## otherwise H-covered Si(110), band of the Si-H stretch of SiH bonded to three Si (one mode per cell) at the reacting site after the step Si2H5* → SiH* + SiH4(g) (at two bonded surface atoms (Si-Si2H5 and Si-H)), 1.3 nm² cell
r2SCAN+rVV10 results
remark: the product may have lower forms
harmonic vibrational frequency: 2186 1/cm
fundamental frequency in the Morse oscillator model: 2107 1/cm
harmonic frequency with H replaced by D: 1572 1/cm

## α-cristobalite SiO₂(101) surface with 4.9 NH₂/nm², band of the antisymmetric N-H stretch of weakly hydrogen-bonded NH2 bonded to Si (7 modes per cell) at the reacting site before the step N-H* + HfCl4 → N-HfCl3* + HCl, lateral cell size 1.6 nm²
rev-vdW-DF2 results
remark: such values missed their lab check in r2SCAN+rVV10; one of several forms of this termination
harmonic vibrational frequency (intensity-weighted average): 3484 1/cm

## (0001) face of beta-Si₃N₄ carrying 6.0 NH₂ sites and 6.0 NH sites per nm², gain peak (mostly the rock of CH3 bonded to N) in the infrared difference spectrum (after less before, reacting groups only, field normal to the surface, 20 cm-1 line width) of the step N-H* + SiMe3(NMe2) → N-SiMe2(NMe2)* + CH4, lateral cell size 1.5 nm²
r2SCAN+rVV10 results
remark: such values missed their lab check in r2SCAN+rVV10; the product may have lower forms
harmonic vibrational frequency: 1288 1/cm

## hydroxylated monoclinic HfO2(-111), with 2.3 terminal OH and 2.3 bridging OH per nm², band of the antisymmetric Mo-C stretch of C bonded to Mo and O (mixed with the skeletal bend at Hf bonded to seven O; the higher in wavenumber of 2 such; 2 modes per cell) at the reacting site after the step Mo(CO)6 → Mo(CO)5* + CO, 1.3 nm² cell
rev-vdW-DF2 results
remark: such values missed their lab check in r2SCAN+rVV10; the product may have lower forms
harmonic vibrational frequency (intensity-weighted average): 439 1/cm